1. hexagonal Ti₄AuSbN₂ (space group P6̄m2, #187): DFT-r2SCAN lattice constant a 3.132 Å, lattice constant c 13.10 Å
2. In3GaSe3S, neutral S-on-In antisite (next to 1 Ga and 3 Se) in a sheet, 32-atom cell: DFT-HSE06 (remark: doubtful) electron affinity 5.19 eV
3. (010) orthorhombic dichromium boride surface (space group Fddd, #70), 5.5 Å thin film: DFT-PBEsol density of states within about 0.2 eV of the Fermi level 0.984 states/eV per atom
4. Ag3SF2 (space group Immm), (010) surface, 7.3 Å film: DFT-r2SCAN work function 5.17 eV
5. monoclinic La₃Cu₃Al (space group P2₁/m, #11), neutral vacancy on the copper sublattice (V_Cu) (9-fold site), supercell of 28 atoms: DFT-r2SCAN largest shift of a host atom 0.392 Å
6. hawleyite (cadmium(II) sulfide), silicon-on-cadmium substitution (Si_Cd), site fraction 1/16: DFT-PBEsol substitution energy 2.21 eV
7. monoclinic Ga₄NP₂As (space group Cm, #8), silicon-on-phosphorus substitution (Si_P) (site 2 of 4), site fraction 1/12: DFT (LDA) (remark: doubtful: it includes the strain energy of another functional's geometry) substitution energy 1.59 eV
8. Zr4SnSe10, sheet: DFT-HSE06 calculated widest gap near the Fermi level 1.116 eV, calculated gap between filled and empty levels 1.116 eV
9. trigonal LiSr₃Ru₂O₉ (space group P3̄, #147), neutral vacancy on the strontium sublattice (V_Sr) (site 1 of 2), 45-atom supercell, elemental reference states: MACE-MPA-0 (machine-learned potential) defect formation energy 6.88 eV
10. orthorhombic V₆IrRh₃ (space group Amm2, #38): DFT-PBEsol energy of formation -0.27 eV/atom
11. (100) tetragonal SrAgTeF surface (space group P4/nmm, #129), 6.4 Å thin film: DFT (LDA) electron affinity 2.64 eV
12. (100) monoclinic LaSc₂Rh₉ surface (space group C2/m, #12), 12.6 Å thin film: rVV10 work function 4.65 eV